Compound & Case & Method & Remark & Nuclear quadrupole coupling constant (NQCC) of gallium-69 [MHz] & EFG asymmetry parameter η & Atomic spin population (Voronoi partitioning) [electrons] & N_s↑ − N_s↓ in the atom's PAW sphere [electrons] & Spin-up minus spin-down p occupation in the atom's PAW sphere [electrons] & d-projected spin magnetization within the atom's PAW sphere [electrons] \\
\hline
GaN & defect pair of Cd replacing Ga and F replacing N, charge 0, spin 1/2, about C1 symmetry, nucleus: Ga with 3 N at 1.94 to 1.96 Å, with the most spin & DFT-HSE06 & this charge is never the stable one & 35.3 & 0.28 & 0.314 & 0.083 & 0.118 & 0.005 \\